Calculated properties

CuAuAg4 in C2/m by HISS (remark: doubtful: the cell and its end members may not have kept one structure) => ΔH_mix relative to AuAg2 (Immm) and CuAg2 (Immm) 6.777 meV atom⁻¹